{"compound": "Pb4SSeTe2", "space_group": "C2/m", "method": "DFT (PBEsol)", "shear modulus (Hill average) [GPa]": 28.60, "Young's modulus (Hill average) [GPa]": 72.12, "Poisson's ratio (Hill average)": 0.261, "longitudinal speed of sound in a polycrystal [km/s]": 3.273, "transverse speed of sound in a polycrystal [km/s]": 1.862}
{"compound": "RuMnO4", "space_group": "Cmmm", "method": "MACE-MPA-0 (machine-learned potential)", "shear modulus (Hill average) [GPa]": 36.07, "Young's modulus (Hill average) [GPa]": 97.03, "Poisson's ratio (Hill average)": 0.345, "longitudinal speed of sound in a polycrystal [km/s]": 5.237, "transverse speed of sound in a polycrystal [km/s]": 2.548, "elastic Debye temperature [K]": 383.7}